First-principles data

Within HISS, an As vacancy near where Al2O3 meets the cation-terminated (001) face of In0.5Ga0.5As (interface 1 (Al2O3 on the upper cation-terminated (001) face of In0.5Ga0.5As), 4.9 Å into In0.5Ga0.5As, bonded to 2 Ga + 2 In) (remark: one site in one model; a metastable level in HSE06; not converged with the cell's size; the same calculation in HSE06 missed its lab check) is found to have a transition level above valence band of In0.5Ga0.5As (+3/+2) of 0.20 eV.